Task: estimate the transition-state theory on r2SCAN+rVV10 result for the reaction S-S + CH3OH → S-OCH3 + H-S of one molecule with one S-S bond in GeS₂ in the amorphous state (at one 2.06 Å bond picked for a low product, with the attacked S bonded to 1 S and 1 Ge, and the leaving S to 1 S and 1 Ge at an angle of 95° to the bond) (remark: not checked against measurements; a learned potential made the glass; the highest of 2 saddles; no tunnelling or back reaction).
Answer: log10 of the frequency factor in s⁻¹ at 900 °C, zero-point term included 13.1